Computed values

With PBEsol ΔSCF on r²SCAN+rVV10 geometries, we obtain for a C atom (in a molecule with no bond to the surface; bonded to 3 H and C; one of 4 alike) of intact adsorbed Si(OEt)4 on amorphous SiO₂ with 4.1 OH groups/nm² (coverage 0.69 per nm²) (remark: its lab check passed, but had no case like this; one small patch, and a learned potential made the glass; the surface is metastable, as it has a lower form) a C 1s core-level binding energy (CLBE, from the surface's pre-adsorption vacuum level, aligned to one measured peak) of 290.40 eV.
Calculations on wurtzite GaN with Zn on 25% of the cation sites and W on 8.33% of the cation sites (stress-free, one quasi-random Ga32Zn12W4N48 cell) with r²SCAN+rVV10 (remark: not checked against measurements; the gap is narrow, which makes responses unsure) yield a basal-plane static dielectric constant at fixed strain of 12.22 and a static dielectric tensor component ε_33 at fixed strain of 13.29.
Calculations on the reaction Ti(Cp)* → Ti* + (Cp)* on Al-terminated Al3Ti(110) with r²SCAN+rVV10//rev-vdW-DF2 (remark: the same calculation in rev-vdW-DF2 missed its lab check) yield a transition-state energy relative to the adsorbed reactant of 2.59 eV.
Calculations on the reaction Si-OH + H2O → Si-OH + H2O of one molecule with one Si-OH bond in amorphous Si₃₆O₇₅H₆ cell representing SiO₂ with one OH per six silicon atoms (at one 1.61 Å bond picked for a low transition state, with the attacked Si bonded to 4 O, and the leaving O to 1 H and 1 Si at an angle of 120° to the bond) with rev-vdW-DF2 on r²SCAN+rVV10 geometries (remark: the same calculation in r2SCAN+rVV10 missed its lab check on reaction energies; the glass is a bond-switching model; an exchange, so it measures only a rearrangement of the glass) yield a ΔE_r (free gas + empty glass → reacted glass + free gaseous byproduct, < 0 if favorable) of 0.00 eV.
Calculations on a bilayer of MoSSe (Se-Mo-S from the bottom) on MoSSe (S-Mo-Se from the bottom) in AbA BcB stacking (sites lettered from the bottom, anions in capitals, in an applied vertical field D/ε0, positive upward, atoms held fixed) with HSE06 on r²SCAN+rVV10 geometries (remark: not checked against measurements) yield an out-of-plane electronic polarizability per unit area divided by ε_0 (slope of potential step vs. field) of 10.58 Å.
With r²SCAN (VASP), we obtain for Zr on Si's site at the triple Shockley stacking fault (5,3) on (0001) in SiC [P63mc] (4H polytype, Zhdanov numbers counted towards the Si face, charge 0) a Bader charge of Zr at the site nearest the fault plane of 2.0 e, a d_min(Zr–C) at the site closest to the fault plane of 2.104 Å, a distance of the Zr atom from its nominal position when occupying the site nearest the fault plane of 0.01 Å, a Q_Bader(Zr), far from the fault of 2.0 e, a shortest Zr–C bond length far from the fault of 2.108 Å and an off-site shift Δr(Zr) at a site remote from the fault of 0.07 Å.
With r²SCAN with HSE06 band edges, we obtain for the point defect In_Ge in zinc-blende Ge₀.₅Si₀.₅ [F-43m, no. 216] (with the pure elements as reservoirs) (remark: not checked against measurements) a formation energy (E_F = E_g/2) of 1.08 eV and a ground-state defect charge for E_F − E_V = E_g/2 of -1 e.
With r2SCAN meta-GGA, we obtain for the point defect H_O in rutile stannic oxide (charge +1) (remark: rough, as a distortion around the defect is nearly unstable) a stretching force constant between hydrogen and each of its 2 nearest tin atoms of -0.7 eV/Å², a k_stretch(H–Sn) for the 3rd nearest Sn of -0.9 eV/Å² and a bond-stretching force constant k between H and its nearest O neighbor of 2.4 eV/Å².
Calculations on an O atom (bonded to 3 Ga; 2.91 Å from the defect) at interstitial H (charge -1; as a hydroxyl; nearest metals Ga at 2.4 Å, Ga at 2.7 Å, In at 2.7 Å, Ga at 2.9 Å and Ga at 3.6 Å) in amorphous In-Ga oxide (In:Ga = 1:5) with r2SCAN meta-GGA (remark: such values missed their lab check; a learned potential made the glass; metals trap two of the electrons, and in HSE06 such forms are almost never as stable as charge +1; includes a lasting rearrangement of the glass) yield a nuclear quadrupole coupling constant C_Q of ¹⁷O of 4.64 MHz and an EFG asymmetry parameter η of 0.10.
With r2SCAN meta-GGA, we obtain for the (130) twin boundary in C54 TiSi₂ (with a the shortest axis and c the longest) (remark: not checked against measurements) a grain boundary energy (γ_gb) of 0.715 J m-2 and an interfacial excess volume per unit area of -0.06 Å.
With LAK, we obtain for Ni1 Pd1 Te1 [Pnma, no. 62] (r2SCAN structure, axes b < c < a) a resistivity–mean free path product for transport along a, constant-λ approximation of 22.1 ×10⁻¹⁶ Ω m², a product of bulk resistivity and electron mean free path for current along b, with constant mean free path of 11.9 ×10⁻¹⁶ Ω m², a resistivity–mean free path product for transport along c, constant-λ approximation of 19.8 ×10⁻¹⁶ Ω m² and a resistivity × mean free path (constant MFP, based on direction-averaged conductivity) of 16.7 ×10⁻¹⁶ Ω m².
Calculations on the coherent twin boundary on (112) in Mo [Im-3m] (under 2% tensile biaxial strain in the plane) with r2SCAN meta-GGA (remark: rough) yield a dilatation normal to the fault plane of 0.07 Å.